## rhombohedral Ti3CrTe6 (space group R-3)
r²SCAN results
C13: 25.12 GPa
C33: 64.40 GPa
C44: 27.94 GPa
maximum atom-resolved spin moment: 3.738 μ_B
polycrystalline Poisson's ratio ν (Hill average): 0.227
aggregate compressional wave velocity VP: 3.642 km s⁻¹

## TaWV2S8 (space group P3m1)
rVV10 results
C13: 11.58 GPa
C33: 55.82 GPa
C44: 9.01 GPa
maximum atom-resolved spin moment: 0.829 μ_B
polycrystalline Poisson's ratio ν (Hill average): 0.274

## tetragonal Mo2FePt9 (space group P4/mmm)
GGA-PBEsol results
remark: doubtful
C13: 228.6 GPa
C33: 372.2 GPa
C44: 144.6 GPa
maximum atom-resolved spin moment: 3.247 μ_B
polycrystalline Poisson's ratio ν (Hill average): 0.324
aggregate compressional wave velocity VP: 4.762 km s⁻¹

## tetragonal Ta2WAl (space group P4/mmm)
GGA-PBEsol results
C13: 154.3 GPa
C33: 312.8 GPa
C44: 112.2 GPa
polycrystalline Poisson's ratio ν (Hill average): 0.308
aggregate compressional wave velocity VP: 4.794 km s⁻¹
polycrystalline transverse sound velocity: 2.523 km s⁻¹

## tetragonal Ba2Lu2O5 (space group P4/mmm)
GGA-PBEsol results
C13: 62.95 GPa
C33: 131.6 GPa
C44: 40.06 GPa
polycrystalline Poisson's ratio ν (Hill average): 0.387

## trigonal PdCo2PtSn2 (space group P3m1)
r²SCAN results
C13: 70.52 GPa
C33: 228.3 GPa
C44: 16.30 GPa
maximum atom-resolved spin moment: 1.782 μ_B
polycrystalline Poisson's ratio ν (Hill average): 0.407
aggregate compressional wave velocity VP: 3.658 km s⁻¹

## ZrGaAl2 (space group P4/mmm)
LDA results
C13: 73.86 GPa
C33: 163.7 GPa
C44: 66.98 GPa
polycrystalline Poisson's ratio ν (Hill average): 0.270
aggregate compressional wave velocity VP: 5.949 km s⁻¹
polycrystalline transverse sound velocity: 3.338 km s⁻¹

## tetragonal Tl2CdSiS4 (space group I-42m)
GGA-PBEsol results
C13: 19.06 GPa
C33: 97.52 GPa
C44: 8.05 GPa
polycrystalline Poisson's ratio ν (Hill average): 0.341
aggregate compressional wave velocity VP: 2.931 km s⁻¹
polycrystalline transverse sound velocity: 1.439 km s⁻¹

## SrCa2N2 (space group P-3m1)
WC results
C13: 54.66 GPa
C33: 74.86 GPa
C44: 53.25 GPa
polycrystalline Poisson's ratio ν (Hill average): 0.295
aggregate compressional wave velocity VP: 5.694 km s⁻¹
polycrystalline transverse sound velocity: 3.072 km s⁻¹

## tetragonal Mg2CuScS4 (space group I-42m)
GGA-PBEsol results
C13: 61.46 GPa
C33: 82.75 GPa
C44: 23.85 GPa
polycrystalline Poisson's ratio ν (Hill average): 0.389
aggregate compressional wave velocity VP: 5.653 km s⁻¹
polycrystalline transverse sound velocity: 2.411 km s⁻¹

## Li2PdBr6 (space group R-3)
r2SCAN+D3(BJ) results
C13: 9.07 GPa
C33: 23.79 GPa
C44: 6.42 GPa
polycrystalline Poisson's ratio ν (Hill average): 0.263

## hexagonal MoAu5 (space group P-62m)
GGA-PBEsol results
C13: 133.0 GPa
C33: 283.0 GPa
C44: 37.11 GPa
maximum atom-resolved spin moment: 0.687 μ_B
polycrystalline Poisson's ratio ν (Hill average): 0.371
aggregate compressional wave velocity VP: 3.845 km s⁻¹

## Sr3Fe2O4I2 (space group I4/mmm)
GGA-PBEsol results
C13: 10.79 GPa
C33: 21.10 GPa
C44: 9.54 GPa
maximum atom-resolved spin moment: 2.835 μ_B
polycrystalline Poisson's ratio ν (Hill average): 0.201
aggregate compressional wave velocity VP: 3.330 km s⁻¹

## tetragonal Zr2PdCu (space group P4/mmm)
GGA-PBEsol results
C13: 129.7 GPa
C33: 152.3 GPa
C44: 41.04 GPa
polycrystalline Poisson's ratio ν (Hill average): 0.410
aggregate compressional wave velocity VP: 4.611 km s⁻¹
polycrystalline transverse sound velocity: 1.804 km s⁻¹

## AlB2-type NbB2 (space group P6/mmm)
GGA-PBEsol results
C13: 196.2 GPa
C33: 461.6 GPa
C44: 238.9 GPa
polycrystalline Poisson's ratio ν (Hill average): 0.208
aggregate compressional wave velocity VP: 9.236 km s⁻¹
polycrystalline transverse sound velocity: 5.607 km s⁻¹

## Ta2AuAl (space group I4/mmm)
GGA-PBEsol results
C13: 142.3 GPa
C33: 289.3 GPa
C44: 118.7 GPa
polycrystalline Poisson's ratio ν (Hill average): 0.372